Computed values

r2SCAN+rVV10 run on t-phase Hf0.5Zr0.5O2 (space group P42/nmc) with 3.12 cation% Ge and 3.12 cation% Ce, cell and ions relaxed to zero stress, single Hf15Zr15GeCeO64 SQS cell finished: effective coordination number around Ge = 4.0, mean bond length around Ge = 1.791 angstrom, effective coordination number around Hf = 6.5, mean bond length around Hf = 2.134 angstrom, effective coordination number around Zr = 6.7, mean bond length around Zr = 2.153 angstrom